| Crystal | Space group | Case | Theory | Remark | Result |
|---|---|---|---|---|---|
| Y3SiN | Cmcm, orthorhombic | +1% biaxial strain in the (001) plane | WC | - | density of states N(E) averaged over approximately EF ± 0.2 eV 0.907 states/eV per atom |
| A15 V3Co | - | +1% uniaxial strain along [110] | HSE03 | doubtful: the average over energy may be far from the value at the Fermi level itself, and can even change the other way | density of states N(E) averaged over approximately EF ± 0.2 eV 0.404 states/eV per atom |
| PtNi3Si2 | P-6m2, hexagonal | at 4.5 GPa | TM | - | density of states N(E) averaged over approximately EF ± 0.2 eV 0.540 states/eV per atom |
| Nb5Mo | P4/mmm, tetragonal | - | PBEsol | - | density of states N(E) averaged over approximately EF ± 0.2 eV 1.157 states/eV per atom |
| HfReSe3Te | P3m1, trigonal | - | LDA | - | density of states N(E) averaged over approximately EF ± 0.2 eV 0.742 states/eV per atom; DOS spin polarization near EF 22.60 %; highest spin magnetic moment among all atomic sites 0.626 μB |
| Sr4Sn3Si | Pmm2, orthorhombic | +3% uniaxial strain along [001] | PBEsol | - | density of states N(E) averaged over approximately EF ± 0.2 eV 0.471 states/eV per atom; strain energy 5.037 meV per atom; uniaxial stress σ (positive in tension) 1.635 GPa |
| Mn2Al | I4/mmm | +0.5% biaxial strain in the (110) plane | r2SCAN | - | density of states N(E) averaged over approximately EF ± 0.2 eV 0.927 states/eV per atom; mean Fermi velocity ⟨vF⟩ 2.234 10⁵ m/s; strain energy 0.822 meV per atom; mean in-plane stress σ∥ (positive = tensile) 2.256 GPa |
| NbCr3C2N2 | C2/m, monoclinic | - | LDA | - | density of states N(E) averaged over approximately EF ± 0.2 eV 0.355 states/eV per atom |